First-principles data

corundum-type O3Ti2
functional: r2SCAN+rVV10
theoretical energy gap: 0.0 eV
expt.: band gap 0.1 eV

CCr2O5 [C2/c]
functional: r²SCAN
theoretical energy gap: 2.0 eV

LaHfF7 [P21/m]
functional: r²SCAN
theoretical energy gap: 6.7 eV

Bi2STl2 [P-3m1]
functional: HSE
theoretical energy gap: 0.0 eV